First-principles data

compound & space group & case & experiment & method & remark & result \\
\hline
AlSn & No. 187 & uniaxial strain ∥ [0001]: -3% & - & GGA-PBE & doubtful & E$_{strain}$ 7.956 meV per atom \\
polarite (BiPd) & - & ε$_{biax}$ = +1.6% in the (100) plane & - & SevenNet-l3i5 (machine-learned potential) & - & E$_{strain}$ 1.720 meV per atom; avg. in-plane stress (+ = tension) 0.783 GPa \\
BaSrZrRuO$_6$ & No. 47 & - & - & GGA-PBEsol & doubtful & electronic DOS in a window of about ±0.2 eV centered on the Fermi energy 0.411 states/eV per atom; spin polarisation near the Fermi level 2.86 %; maximum spin magnetic moment on a single atom 0.724 μB \\
TiSe$_2$ (titanium diselenide) & - & 2D sheet, constrained to the GeSe$_2$ lattice & - & GGA-PBEsol & - & avg. NN distance r$_{NN}$ 2.550 Å; vertical distance between the top and bottom atoms 3.017 Å; average nearest-neighbor distance at the 6-coordinate Ti site 2.550 Å \\
GaAlAsBi & Pmm2 & - & - & GGA-PBE & without LO-TO splitting & top zone-centre optical mode 308 1/cm \\
Fe$_5$Ni$_3$ & No. 21 & - & - & GGA-PBEsol & - & lattice constant a 4.928 Å; b-axis length 7.176 Å; lattice parameter c 4.942 Å; D$_{calc}$ 8.653 g/cm³; avg. NN distance r$_{NN}$ 2.450 Å; minimum first-shell distance around Ni 2.435 Å \\
Ba$_3$SiS & No. 221 & - & - & SevenNet-0 (machine-learned potential) & - & formation energy per atom -0.71 eV/atom \\
rhombohedral BiAlO$_3$ & - & - & - & LDA & - & volume 10.7 Å3/atom \\
TlCu2Br3 & Cmcm & on the lattice of CsCu2Br3 & - & r²SCAN & - & avg. NN distance r$_{NN}$ 2.618 Å; average nearest-neighbor distance at the 8-coordinate Tl site 3.634 Å \\
Au5Sb & R32 & - & - & PW91 & - & electronic DOS in a window of about ±0.2 eV centered on the Fermi energy 0.290 states/eV per atom \\
AlN (aluminum nitride) & No. 187 & - & - & rev-vdW-DF2 & - & elastic stiffness constant C$_{33}$ 38.46 GPa; elastic stiffness constant C$_{44}$ 35.84 GPa \\
Pb$_2$AlTaO$_6$ & No. 123 & +1.5% [001]/[110] shear strain & - & PET-OMat-S+D3(BJ) (machine-learned potential) & - & E$_{strain}$ 0.952 meV per atom; stress in shear 1.638 GPa \\
antifluorite magnesium germanide & - & - & Debye temperature = 492 K (single crystal, from elastic constants) & GGA-PBEsol & - & polycrystalline longitudinal sound velocity 5.934 km s⁻¹; polycrystalline transverse sound velocity 3.707 km s⁻¹; Debye temperature derived from elastic moduli 437.6 K \\
TaSbO$_5$ & No. 6 & under an applied pressure of 12 GPa & - & HSE06 & - & calculated band gap 4.04 eV \\
pyrochlore AgTaO3 & Fd-3m & - & - & HSE06 & - & calculated band gap 2.47 eV \\
Ga$_2$AlP$_2$As & No. 156 & - & - & GGA-PBE & - & volume 21.8 Å3/atom \\
Na3LiI4 & P-43m & - & - & PET-OMAD-S (machine-learned potential) & - & formation energy per atom -1.30 eV/atom \\
Cd$_6$RuPtC$_2$ & No. 123 & - & - & MACE-MPA-0 (machine-learned potential) & - & volume 18.0 Å3/atom \\
Lu$_2$RuFeSi$_2$ & No. 115 & - & - & GGA-PBEsol & - & volume 17.1 Å3/atom \\
Ce$_3$TiO$_8$ & No. 123 & - & - & r2SCAN0 & - & calculated direct gap E$_g$,dir 3.797 eV \\
MnZn$_4$ & No. 229 & - & - & LDA (VWN) & not the ground state & calculated band gap 0.00 eV \\
Ba2SrSn3O9 & P4/mmm & -1.5% biaxial strain in the (001) plane & - & HSE06@PBE & - & calculated band gap 3.06 eV \\
AgAu4Al & P-6m2 & - & - & revTPSS & doubtful: it includes the strain energy of another functional's geometry & formation energy per atom -0.13 eV/atom \\
bcc indium & - & - & - & GGA-PBEsol & - & electronic DOS in a window of about ±0.2 eV centered on the Fermi energy 0.463 states/eV per atom; mean Fermi speed 15.01 10⁵ m/s; elastic stiffness constant C$_{11}$ 41.00 GPa; elastic stiffness constant C$_{12}$ 43.46 GPa; elastic stiffness constant C$_{44}$ 10.57 GPa \\
ThSi$_2$ (thorium disilicide) & No. 191 & - & formation enthalpy = -174.1 kJ/mol (hexagonal, 298 K) & r²SCAN & - & formation energy per atom -0.63 eV/atom \\
calcite-type nickel carbonate & - & spin-restricted & - & GGA-PBE & - & total energy relative to the FM-initialised calculation 733.6 meV per Ni atom \\
SrBeTiPb2 & P4/nmm & - & - & GGA-PBE & doubtful & magnetic moment 0.28 μB/atom \\
InAlO$_3$ & No. 8 & - & - & SCAN & - & calculated band gap 2.65 eV \\
Mg2InVO6 & Cc & +1% biaxial strain in the (001) plane & - & GGA-PBE & - & volume 12.5 Å3/atom \\
MnFe$_2$Pd$_3$Ni$_6$ & No. 6 & uniaxial strain ∥ [001]: +0.75% & - & GGA-PBEsol & - & magnetic moment 1.19 μB/atom \\
PrMn$_2$Ge$_2$C & No. 123 & - & - & MACE-MPA-0 (machine-learned potential) & - & polycrystalline shear modulus in the Voigt-Reuss-Hill approximation 65.41 GPa; Young's modulus (Voigt–Reuss–Hill average) 165.9 GPa; elastic stiffness constant C$_{11}$ 238.6 GPa; elastic stiffness constant C$_{12}$ 73.22 GPa; elastic stiffness constant C$_{13}$ 76.07 GPa; elastic stiffness constant C$_{33}$ 160.9 GPa \\
AuGaSeTe & P4/mmm & - & - & GGA-PBE & - & D$_{calc}$ 8.537 g/cm³; avg. NN distance r$_{NN}$ 2.829 Å; lattice constant a 4.034 Å; lattice parameter c 5.657 Å; average nearest-neighbor distance at the 6-coordinate Au site 2.844 Å \\